1. hexagonal CoIr2 (space group P63/mmc): r2SCAN density 18.47 g/cm³, energy above competing phases 15 meV/atom, cohesive energy 6.31 eV/atom, states at Fermi level 0.74 per eV per atom
2. monoclinic NaAgGeS3 (space group Cc): r2SCAN+rVV10 volume 21.8 Å³ per atom
3. tetragonal NaAlSe2 (110) (space group I4/mcm): r2SCAN surface energy 0.17 J/m²
4. tetragonal In4AsSe3 (space group I4/mmm): r2SCAN+rVV10 energy of the cheapest swap of two unlike atoms 1.65 eV